GGA-PBEsol predicts that Ba2Sc2Cu2Te3Se3 (Cm, no. 8) has a ΔHf of -1.3 eV per atom.

GGA-PBEsol predicts that Sr2Zn3O5 (Immm, no. 71) has a ΔHf of -1.9 eV per atom.